With DFT-LDA, we obtain for a neutral B interstitial in Ba2CuN2 [I4/mmm] (25-atom cell, from the pure elements) (remark: doubtful: it includes the strain energy of another functional's geometry) a defect formation energy of -2.57 eV.
Calculations on the LaGa4Al(110) surface [Cmcm, no. 63] (film thickness 12.9 Å) with SG4 yield an E_vac − E_F of 3.25 eV.
Calculations on a neutral Ti-on-Zn antisite (Ti_Zn) in Ti4Zn [I4/mmm, no. 139] (calculated in a cell of 25 atoms) with DFT-LDA yield a density of states within about 0.4 eV of the Fermi energy of 1.382 states/eV per atom.
With DFT (PBEsol), we obtain for the Be2ZnTe3(010) surface [Cc, no. 9] (film thickness 18.3 Å) a surface energy of 0.43 J/m^2.
With DFT (PBEsol), we obtain for Tl2MnSiSe4 [I-42m, no. 121] (remark: not the ground state) a formation enthalpy of -0.40 eV per atom.
With DFT (r2SCAN), we obtain for a neutral interstitial O atom (O_i) in RuPt [P4/mmm, no. 123] (calculated in a cell of 32 atoms) a density of states within about 0.4 eV of the Fermi energy of 1.298 states/eV per atom.
Calculations on Ga substituting for Hg (5-fold site) in HgTeO3 [P-1] (1 in 8) with r²SCAN+D3(BJ) yield a total magnetization of the cell of 1 Bohr magnetons and a maximum local spin moment of 0.159 Bohr magnetons.
With DFT (PBEsol), we obtain for ordered LaTa2Si0.5Ge1.5C [I4mm, no. 107] a density of states within about 0.4 eV of the Fermi energy of 0.538 states/eV per atom and an energy relative to the composition-weighted average of LaTa2Si2C and LaTa2Ge2C in their P4/mmm forms of -0.723 meV atom⁻¹.
With r²SCAN+D3(BJ), we obtain for OsHBrCl5 [Cm, no. 8] a maximum local spin moment of 1.984 Bohr magnetons and an energy relative to the composition-weighted average of OsHBr6 and OsHCl6 in their C2/m forms of -4.782 meV atom⁻¹.
Calculations on a neutral Sn vacancy (V_Sn) in a sheet of LiSnBr3 (calculated in a cell of 20 atoms) with DFT (r2SCAN) (remark: doubtful) yield an ionisation energy of 6.28 eV.
With HISS+SOC, we obtain for the (100) surface of NaCa3Bi2H [Immm] (11.5 Å film) an E_vac − E_F of 3.30 eV.
Calculations on the ordered Cd0.5Zn0.5S0.75Te0.25(11-20) surface [R3m, no. 160] (film thickness 8.1 Å) with DFT (r2SCAN) yield an ionisation energy of 5.80 eV.
With hybrid DFT (HSE06), we obtain for LiFeTi2O6 [R3] (remark: not the ground state) a C44 of 67.61 GPa, a maximum local spin moment of 4.160 Bohr magnetons, a ν (Hill average) of 0.287, a longitudinal sound velocity v_l (polycrystalline) of 8.108 km/s, a v_t (polycrystal) of 4.432 km/s and an elastic-constant Debye temperature T_D of 682.9 K.
With hybrid DFT (HSE06), we obtain for a (001)-oriented film of Sr2NF (thickness: approx. 13 Å) an ionisation energy of 2.90 eV.
With WC, we obtain for cubic Sc3In a density of states within about 0.4 eV of the Fermi energy of 1.423 states/eV per atom.
With HISS, we obtain for a (001) film of MgTaGe (about 14 Å thick (on the ordered crystal's own axes), with Al for the outermost Mg) a density of states within about 0.2 eV of the Fermi energy of 0.332 states/eV per atom.